First-principles data

At the PW6B95-D3(BJ)//ωB97X-D3(BJ) level, the gas-phase protonolysis CrO₂Cl₂ + CH₃CH(CH₃)OH → CrO₂(CH₃CH(CH₃)O)Cl + HCl (remark: the same calculation in ωB97M-V missed its lab check on transition metals' reaction enthalpies) shows a reaction enthalpy at 298 K of -12.2 kJ/mol.